According to rev-vdW-DF2, a two-dimensional crystal of GeSb2Se4 (R3m) (1L) (remark: doubtful) has an ionization energy of 5.8 eV.
At the HSE03 level, a two-dimensional crystal of Cr3InO4Cl4 (remark: doubtful) shows an ionization energy of 7.4 eV.
At the r2SCAN level, a (010) slab of Al6As4SbP (Cm) (thickness t = 18.4 Å) shows an ionization energy of 5.4 eV.
According to HSE06, a (11-20) slab of ordered Cd0.5Hg0.5Te (P3m1) (thickness t = 9.2 Å) has an ionization energy of 5.7 eV.
According to PBEsol, a (010) slab of ZnHgCdTe3 (Imm2) (thickness t = 9.0 Å) has an ionization energy of 5.1 eV.
According to LDA, a (110) slab of zinc blende HgTe (thickness t = 13.8 Å) has an ionization energy of 5.1 eV. Experimentally, HgTe (F-43m) has an ionisation energy of 5.5 eV (photoelectric threshold).
At the TPSS level, a (11-20) slab of Sn2GeSeTe2 (P3m1) (thickness t = 4.3 Å) shows an ionization energy of 4.7 eV.
According to HSE06@PBE, a (010) slab of Al2InP2As (Imm2) (thickness t = 12.0 Å) has an ionization energy of 5.6 eV.
According to PBE, a (100) slab of Si3GeSn2 (Imm2) (H-terminated 8.2 Å slab) has an ionization energy of 4.5 eV.
According to LDA, a two-dimensional crystal of SnSe2 has an ionization energy of 6.3 eV.
At the MS2 level, the (11-20) surface of SnGeSeTe (R3m) (8.5 Å film) shows an ionization energy of 4.9 eV.
According to PBEsol, a (11-20) slab of CdSiP2 (around 8 Å in thickness, indices relative to the ordered structure's axes, outermost P exchanged for Sb) has an ionization energy of 4.8 eV.
According to WC, a (11-20) slab of ordered Sc0.5Al0.5N (R-3m) (thickness t = 4.5 Å) has an ionization energy of 3.4 eV.
At the HSEsol level, a Sn_Sb center in a sheet of InSbSe2Te (14.3% Sn doping) (remark: doubtful: the step to a band edge, which was taken from another method's bands, may not hold here) shows an ionization energy of 5.7 eV.
According to PBE, a (11-20) slab of ordered In0.5Ga0.5As0.5Sb0.5 (R3m) (thickness t = 4.4 Å) has an ionization energy of 5.0 eV.
According to PBE, a vanadium dopant on a Pt site (site 1 of 3) in a sheet of ordered PtS0.25Se1.75 (1 out of 8) (remark: doubtful) has an ionization energy of 5.1 eV.